## Ta2IrCo3Ni2 (Cmmm)
PBEsol+DMFT results
largest lasting moment of a d shell in the paramagnet: 0.296 μB
largest instantaneous moment of a d shell: 1.448 μB
mass enhancement of the quasiparticles: 1.518

## IrV (Pm-3m, #221)
PBEsol+DMFT results
largest lasting moment of a d shell in the paramagnet: 0.895 μB
largest instantaneous moment of a d shell: 2.032 μB
mass enhancement of the quasiparticles: 1.558

## NiCu<sub>7</sub> (Fm-3m, #225)
PBEsol+DMFT results
largest lasting moment of a d shell in the paramagnet: 0.082 μB
largest instantaneous moment of a d shell: 0.949 μB
mass enhancement of the quasiparticles: 1.164

## CoFeMn<sub>2</sub>C<sub>4</sub> (I-4, #82), -3.6% uniaxial strain along [001], other dimensions held
PBEsol+DMFT results
largest lasting moment of a d shell in the paramagnet: 0.607 μB
largest instantaneous moment of a d shell: 1.916 μB
mass enhancement of the quasiparticles: 1.747

## Cr2B (I4/mcm)
PBEsol+DMFT results
largest lasting moment of a d shell in the paramagnet: 0.184 μB
largest instantaneous moment of a d shell: 1.912 μB
mass enhancement of the quasiparticles: 1.251

## AlFe<sub>7</sub> (Fm-3m, #225)
PBEsol+DMFT results
largest lasting moment of a d shell in the paramagnet: 1.631 μB
largest instantaneous moment of a d shell: 2.311 μB
mass enhancement of the quasiparticles: 4.082

## Nb<sub>2</sub>C (P-3m1, #164)
PBEsol+DMFT results
largest lasting moment of a d shell in the paramagnet: 0.088 μB
largest instantaneous moment of a d shell: 1.683 μB
mass enhancement of the quasiparticles: 1.076

## Fe4PtNi (P6/mmm), +2% biaxial strain in the (0001) plane
PBEsol+DMFT results
largest lasting moment of a d shell in the paramagnet: 1.899 μB
largest instantaneous moment of a d shell: 2.426 μB